Simulation summary

Within PBE, Al2Cu (P-3m1, no. 164) (+2.4% equibiaxial strain in (0001)) is found to have an out-of-plane strain ε⊥ for the (0001) orientation of -1.319 %.